According to LDA on rescaled PBEsol geometries, the step along [-12-10] on the (10-10) surface of Ru [P63/mmc] (unreconstructed, terrace ending in a close pair of planes, one layer high, from the vicinal (30-31) surface with terraces 12.7 Å wide, second lowest-energy edge termination in PBEsol, whose least coordinated atom is Ru with 6 neighbours) (remark: the same calculation in r2SCAN+rVV10 missed its lab check) has a formation energy per step-edge period of 814 meV and a step line energy of 304.3 meV/Å. According to PBEsol, the step running along the [001] direction on the (110) facet of Mo [Im3̄m, No. 229] (obtained from the unreconstructed stepped (320) surface with single-layer steps and 11.1 Å terraces) (remark: the same calculation in r2SCAN+rVV10 missed its lab check) has a formation energy per step-edge period of 679 meV and a step line energy of 217.1 meV/Å. At the PBEsol level, the close-packed step with a triangular microfacet (type B) between (111) terraces of CoSi₂ (unreconstructed fluorite lattice, single-height step modelled by a stepped (221) surface, terraces 10.8 Å across capped by a whole Si-Co-Si triple layer, third most favourable edge in PBEsol with chemical potentials halfway between their limits, 4-coordinate Co as the most undercoordinated atom, 1 Si atom missing per repeat compared with the bulk and terraces) (remark: the same calculation in r2SCAN+rVV10 missed its lab check) shows an E_step per period (μ halfway between the pure-element limits) of 1579 meV, an E_step per unit length (μ midway between the pure-element limits) of 420.3 meV/Å, a step formation energy per period in the Co-rich limit (μ_Co of pure Co) of 1142 meV and a step formation energy per period in the Si-rich limit (μ_Si of pure Si) of 2017 meV. According to LDA on rescaled PBEsol geometries, the step running along the [11̄1] direction on the (110) facet of WSi₂ (C11b structure, unreconstructed, one layer high, from the vicinal (2 1 -1) surface with terraces 5.9 Å wide, lowest-energy edge termination in PBEsol at midway chemical potentials, whose least coordinated atom is Si with 5 neighbours, stoichiometric) (remark: the same calculation in r2SCAN+rVV10 missed its lab check) has a formation energy per step-edge period of 452 meV and a step line energy of 100.4 meV/Å. According to r2SCAN+rVV10 on rescaled PBEsol geometries, the open step along [11-2] on the (111) surface of Al3Sc (L12 structure, unreconstructed, one layer high, from the vicinal (132) surface with terraces 5.8 Å wide, lowest-energy edge termination in PBEsol at midway chemical potentials, whose least coordinated atom is Sc with 6 neighbours, with 0.33 more Sc atoms per period than the crystal and its terraces would have) (remark: this method missed its lab check) has an E_step per period (μ halfway between the pure-element limits) of 1316 meV, an E_step per unit length (μ midway between the pure-element limits) of 131.7 meV/Å, a step formation energy per period in the Al-rich limit (μ_Al of pure Al) of 1642 meV and a step formation energy per period in the Sc-rich limit (μ_Sc of pure Sc) of 991 meV. At the LDA on rescaled PBEsol geometries level, the step running along the [011] direction on the (100) facet of Ir [Fm3̄m, No. 225] (obtained from the unreconstructed stepped (5 1̄ 1) surface with single-layer steps and 6.8 Å terraces) (remark: the same calculation in r2SCAN+rVV10 missed its lab check) shows a formation energy per step-edge period of 228 meV and a step line energy of 84.4 meV/Å. According to PBEsol, the close-packed step with a triangular microfacet (type B) between (111) terraces of Al [Fm3̄m, No. 225] (obtained from the unreconstructed stepped (331) surface with single-layer steps and 5.7 Å terraces) (remark: the same calculation in r2SCAN+rVV10 missed its lab check) has a formation energy per step-edge period of 247 meV and a step line energy of 87.1 meV/Å. According to LDA on rescaled PBEsol geometries, the [011]-oriented step edge on the aluminum-terminated (100) face of AlNi [Pm3̄m, No. 221] (unreconstructed, one layer high, from the vicinal (2 -1 1) surface with terraces 4.0 Å wide, third lowest-energy edge termination in PBEsol at midway chemical potentials, whose least coordinated atom is Al with 4 neighbours, with 1 more Al atom per period than the crystal and its terraces would have) (remark: the same calculation in r2SCAN+rVV10 missed its lab check) has an E_step per period (μ halfway between the pure-element limits) of 1389 meV, an E_step per unit length (μ midway between the pure-element limits) of 346.1 meV/Å, a step formation energy per period in the Ni-rich limit (μ_Ni of pure Ni) of 2099 meV and a step formation energy per period in the Al-rich limit (μ_Al of pure Al) of 679 meV.